- TiNbAlC (P-3m1), neutral Al vacancy, 32-atom cell, from the pure elements: DFT-r2SCAN formation energy 3.29 eV
- alpha-germanium telluride, (11-20) surface plane, 8.5 Å film: MS2 electron affinity 4.17 eV; vs measured: GeTe (R3m): electron affinity = 4.2 eV (2e+20 carriers per cm³, from Al-Al2O3-GeTe junction, tunnelling)